DFT results

| Compound | Space group | System | measured | Theory | Remark | Result |
|---|---|---|---|---|---|---|
| α-quartz SiO₂ | - | - | shear modulus = 45 GPa (quartz, isotropic polycrystalline average), Young's modulus = 76 GPa (quartz, single crystal, whisker, along whisker axis), C11 = 86.74 GPa (alpha quartz, single crystal), C12 = 6.9 GPa (quartz, single crystal, 293 K), C13 = 11.7 GPa (quartz, single crystal) | DFT-r2SCAN | - | modulus of rigidity (Hill average) 44.36 GPa; polycrystalline Young's modulus (Hill) 96.00 GPa; C11 86.16 GPa; C12 7.88 GPa; C13 12.95 GPa |
| trigonal Ga₃N₂As | #156 | +1% biaxial strain in the (10-10) plane | - | HSEsol | - | calculated E_gap 0.0 eV |
| tetragonal Rh₂LaB₂O | #139 | - | - | MACE-MPA-0 (machine-learned potential) | without LO-TO splitting | maximum zone-center phonon frequency (no LO-TO splitting) 629 cm⁻¹ |
| tetragonal Sn₄GeTe₅ | #79 | - | - | DFT (LDA) | - | average volume per atom 30 Å³ per atom |